First-principles data

Compound  System  Method  Remark  Energy of the pre-reaction complex relative to the gas-phase molecule and the bare glass [eV]
amorphous As$_2$Se$_3$ network  reaction As-As + HF → As-F + H-As of one molecule with one As-As bond, representative 2.46 Å As–As bond, attacked As with 2 Se + 1 As neighbours, leaving As with 2 Se + 1 As at 88° and 105° to the bond  r2SCAN+rVV10  not checked against measurements; a learned potential made the glass  -0.45